Calculated properties

With r²SCAN+rVV10, we obtain for the reaction NH3(g) → N(surface) + 3/2 H2(g) on initially clean Al(111) after adsorption of 7.3 N atoms per nm² (0.83 nm² slab cell) (remark: this method missed its lab check; a rebuilt layer, which a real surface needn't reach) a coverage-averaged reaction energy, 0 → this coverage of -0.79 eV.
Calculations on the reaction H(g) → H(surface) on Si(111), with one H on each top Si atom, after adsorbing 6.9 H per nm² (1.15 nm² cell) with HSE06//r²SCAN+rVV10 (remark: r2SCAN+rVV10 missed its lab check on metals; a rebuilt layer, which a real surface needn't reach) yield a coverage-averaged reaction energy, 0 → this coverage of -2.12 eV.
With r²SCAN+rVV10, we obtain for the reaction OH(surface) + 1/2 Cl2(g) → Cl(surface) + 1/2 O2(g) + 1/2 H2(g) on hydroxylated monoclinic HfO$_{2}$(001), with 7.6 bridging OH per nm², after replacing 3.8 OH per nm² by Cl (1.05 nm² slab cell) (remark: not checked against measurements) a coverage-averaged reaction energy, 0 → this coverage of 1.54 eV.